First-principles data

Calculations on the reaction (O)2BCl* + H2O → (O)2B(OH)* + HCl (co-reactant's ligand exchange; following O-H* + BCl3 → O-BCl2* + HCl and then O-H* + O-BCl2* → (O)2BCl* + HCl; the grafted B is bonded to two O of the surface) on amorphous SiO<sub>2</sub> with a surface OH density of 4.1 nm⁻² (simulation box cross-sectional area: 1.45 nm2) with HSE06-D3(BJ)//r²SCAN+rVV10 (remark: r2SCAN+rVV10 missed its lab check on barriers; one patch of a glass that a learned potential made) yield an activation barrier (from the adsorbed state) of 0.47 eV, a transition-state energy (relative to the separated reactants) of 0.08 eV, a reverse barrier (from the adsorbed products) of 0.75 eV and an overall barrier (largest rise from any state to a later one, desorption included) of 0.47 eV.